DFT results

compound & space group & case & theory & remark & result \\
\hline
ligand-transfer intermediate in the gas-phase reaction WCl$_6$ + AlI$_3$ → WCl$_5$I + AlClI$_2$ & - & singlet, both breaking and forming bonds present, off the reaction path & PW6B95-D3(BJ)//ωB97X-D3(BJ) & not checked against measurements & H$_{rel}$ (298 K, separated reactants as zero) 2.3 kJ/mol \\
Al3Sc & Pm-3m & - & RPBE + defect scattering theory & not checked against measurements; this defect holds the excess only below a site fraction of about 2e-07 at 400 °C & dilute-limit residual resistivity increase per at.% of excess Sc, off-stoichiometry accommodated by vacancies on the Al sublattice 42.4 μΩ·cm \\
a shorted capacitor of tetragonal (P4mm) BaTiO3 (001) between TiN(001) electrodes & - & 17 cation planes thick, ending in BaO, rock-salt TiN strained to fit the film, abrupt single-domain model, planes counted from the interface that the polarization points away from & r²SCAN+rVV10 & not checked against measurements; the electrode is strained by up to 6.1% & DOS at the Fermi level in cation layer 1 0.021 per eV per cation; DOS at the Fermi level in cation layer 2 0.18 per eV per cation; DOS at the Fermi level in cation layer 3 0.0039 per eV per cation; DOS at the Fermi level in cation layer 4 0.55 per eV per cation; DOS at the Fermi level in cation layer 5 0.0055 per eV per cation; DOS at the Fermi level in cation layer 6 0.36 per eV per cation \\
gaseous PtF5 & - & name: platinum pentafluoride & binary-encounter-Bethe (BEB) theory on Hartree-Fock orbitals with an ωB97M-V threshold & not checked against measurements; its ionization threshold is unsure; Hartree-Fock's electronic state may differ from DFT's & peak electron-impact TICS 8.52 Å²; electron energy at the ionization cross section maximum 126 eV \\
clean (111) facet of Cu$_2$O & - & ordered monolayer of the alcohol C10H5F17O (R-OH → RO* + H*, R = 1H,1H,2H,2H-perfluorodecyl, H* on a surface anion), 1-molecule cell, 1.61 molecules/nm² & rev-vdW-DF2 & a non-stoichiometric surface may be more stable; protons moved, so the layer isn't quite the equation's product; includes a rearrangement of the surface; the reference surface relaxed to a lower form & number of gauche defects in the chains 0 per cell; mean count of surface attachment bonds 1 per molecule; bond distance between the adsorbate O and the surface Cu 1.94 Å \\
one H atom captured by and sitting in an O vacancy of amorphous InGaZnO$_4$ & - & defect charge -1, H bridging two In at 1.74 and 1.93 Å, H to nearest O 2.26 Å & DFT-r2SCAN & a learned potential made the glass; this method's wavenumbers just missed their lab check & wavenumber of the stiffest harmonic H mode 1799 cm⁻¹; net Bader charge of H -0.41 e \\
additional Mg atom in carbon-doped oxide (SiCOH) with one methyl per Si atom & - & charge +2, Fermi level at the gap centre, ⟨lowest-energy site⟩ averaged over the simulation cells & PBEsol on r²SCAN geometries & not checked against measurements; the glass is a bond-switching model & solution energy relative to bulk Mg 0.90 eV; solution energy relative to an isolated Mg atom -0.81 eV \\
hydroxylated m-HfO$_2$(-111) with 2.3 terminal and 2.3 bridging OH plus 2.3 H$_2$O per nm² & - & etch step *Hf + *OH + HI(g) → *Hf-I + H2O(g) (HI turning OH into H2O), in-plane supercell area: 1.31 nm2 & RPBE//r²SCAN+rVV10 & not checked against measurements; no saddle was found & effective activation energy E$_a$,eff (largest uphill climb from any state to a later one, desorption included) 0.36 eV \\